{"compound": "ordered KBr₀.₅I₀.₅", "space_group": "P4/mmm", "system": "substitutional sulfur on the bromine site (SBr), sublattice concentration 1/8", "method": "DFT (PBE)", "lattice constant a [Å]": 4.199, "lattice constant c [Å]": 8.269, "mean distance from the doped site to its 8 nearest neighbours [Å]": 3.529, "change in volume per atom [%]": -0.732}